DFT results

Calculations on interstitial boron in the Σ5 (310)[001] symmetrical tilt boundary of L1_2-ordered Al3Sc (0.95 solute atoms per nm²) with DFT (r2SCAN) (remark: not checked against measurements) yield a minimum E_seg with respect to an equivalent bulk Al3Sc site (negative if bound) of -1.05 eV.

Calculations on polar Pca2₁ HfO2 containing Er on 12.5% of cation sites together with compensating O-site vacancies on 3.12% of O sites (stress-free, one quasi-random Hf28Er4O62 cell, lowest unconstrained path found for polarization reversal in 32 formula units) with DFT (r2SCAN) (remark: not checked against measurements; its saddle is one of uniform reversal) yield a polarization switching barrier of 36.2 meV per formula unit.

Calculations on the aqueous cleavage of the Si-Cl bond of Si(SiH3)3-Cl (a cluster model of silicon after a halogen's etch) by water (helped by NH3) (3 further explicit waters, etchant at 1 mol/L, associative path) with r2SCAN-D4/SMD//B3LYP-D4 (remark: this method missed its lab check; no saddle was found, so a constrained structure stands in for it) yield an activation free energy from the separated reactants to the first transition state (Si–O bond formation) at 25 °C of 31.1 kJ/mol.

With scalar-relativistic PBE0, we obtain for the He–Ir pair (neutral atoms, isolated) (lowest electronic state found, relative to the separate atoms) (remark: not checked against measurements) a potential energy of interaction with the atoms 0.1 Å apart of 9430.6 eV, a potential energy of interaction with the atoms 0.125 Å apart of 6433.1 eV, a potential energy of interaction with the atoms 0.15 Å apart of 4583.7 eV, a potential energy of interaction with the atoms 0.2 Å apart of 2534.7 eV, a potential energy of interaction with the atoms 0.25 Å apart of 1543.0 eV and a potential energy of interaction with the atoms 0.3 Å apart of 1011.5 eV.

Calculations on the point defect Si_{Zn} in wurtzite ZnO [P63mc] (charge +2, C3v symmetry, local vibrational mode: the highest of 3, 2-fold degenerate) with HSE06 at r2SCAN's lattice (remark: its lab check passed, but had no case like this) yield a vibrational frequency in the harmonic approximation of 849 cm⁻¹.

With r2SCAN with HSE06 band edges, we obtain for Cl on O's site in tetragonal PbTiO3 [P4mm] (on the 1b site with 1 Ti neighbours at a mean 1.76 Å, with chemical potentials relative to the elements of 0 eV for Cl and 0 eV for O) (remark: not checked against measurements) an energy of formation for net charge +1 with the electron chemical potential at the VBM of 0.30 eV and a formation energy (EF = Eg/2) of 1.83 eV.

Calculations on N on Al's site in wurtzite AlN [P63mc] (net spin 1 μB at charge -3 and 0 μB at charge -4, in a metastable form at charge -3) with DFT (r2SCAN) (remark: an unsure charge correction; one vibration describes it poorly; such values missed their lab check) yield an electron–phonon coupling strength (Huang–Rhys factor) in charge state -3, from the geometry of charge state -4 of 29, an effective vibrational quantum ħΩ at charge -3 along the generalized coordinate Q between charge states -3 and -4 of 46 meV, an electron–phonon coupling strength (Huang–Rhys factor) in charge state -4, from the geometry of charge state -3 of 20, an effective vibrational quantum ħΩ at charge -4 along the generalized coordinate Q between charge states -3 and -4 of 50 meV and a photoluminescence linewidth at 0 K for recombination of a valence-band hole with the defect in charge state -4 of 0.42 eV.

Calculations on a single adsorbed Rh atom on Rh(111) surface-alloyed with Pd to 25% of the top layer with DFT (PBEsol) (remark: functionals disagree on its spin; the added element's arrangement is assumed) yield a nearest-neighbor Rh distance at the saddle point of the minimum-barrier hop of 2.34 Å, a transition-state height above the clean surface's topmost atom, for the lowest-barrier hop of 1.84 Å, a Bader charge at the saddle point of the lowest-barrier hop of 0.04 e and a Hirshfeld spin moment (absolute value) of the diffusing adatom at the top of the lowest hopping barrier of 0.34 μ_B.

With r2SCAN on r2SCAN+rVV10 geometries, we obtain for a freestanding (011)-oriented Hf0.5Zr0.5O2 thin film 8 cation layers thick, cut from the ferroelectric orthorhombic Pca2_1 phase (polar axis c, Hf and Zr in alternate planes, at -3% biaxial strain, bare, faces named by its polarization as cut) (remark: not checked against measurements; the film left that phase as it relaxed, and what it became depends on the search) a surface excess energy per unit area, averaged over both sides and referenced to the equally strained crystal of 1.282 J/m^2, an energy above the unstrained bulk P21/c phase of 494.3 meV per cation and a difference in vacuum energy level, positively poled face minus negatively poled face of 0.00 eV.

Calculations on Al(CH3)2F(ads) → Al(CH3)2(ads) + F(ads) on the Mo(111) surface with r2SCAN+rVV10//rev-vdW-DF2 (remark: the same calculation in rev-vdW-DF2 missed its lab check) yield a forward barrier Ea,fwd, referenced to the adsorbed reactant of 0.86 eV and a transition-state energy relative to the gas-phase reactant of -2.72 eV.

With PBEsol on HSE06 geometries, we obtain for Mg on Si's site next to O on N's site in beta-Si3N4 [P63/m] (charge 0, spin 1/2, on the N site with 3 Si at a mean 1.74 Å, about C1 symmetry, nucleus: Mg with 3 N at 1.91 to 2.00 Å and 1 O at 1.96 Å, part of the defect, 2.0 Å from the atom with the most spin) (remark: the sign means little, as η is near 1) a CQ(²⁵Mg) of -8.45 MHz.

Calculations on gas-phase cleavage of the parent ion GaClBr2⁺ into the fragment ion GaBr2⁺ and atomic Cl with ωB97M-V//ωB97X-D3(BJ) (remark: not checked against measurements) yield a dissociation energy at 0 K of 1.35 eV.